O5Pb3Ti [P2_1/m] / the study of doping limits (r2SCAN+rVV10, against HSE06's band edges) / p-type doping limit above the valence-band top 0.26 eV / n-type doping limit below the conduction-band bottom 0.19 eV